compound; system; theory; remark; minimum Ir–Ir distance within the cluster [Å]; min. distance to a surface chlorine atom [Å]; net atomic charge summed over the cluster, Bader method [e]; Hirshfeld-partitioned net spin moment on the supported cluster [μB]; cluster–substrate binding energy excluding the relaxation of the detached cluster (positive = bound) [eV]
Ir_4 on α-cristobalite SiO2(101) with 4.9 Cl/nm²; energetically best arrangement flat on the substrate; r2SCAN+rVV10; the flat form may be barely stable, or a saddle; 2.25; 2.48; -0.08; 2.1; 1.54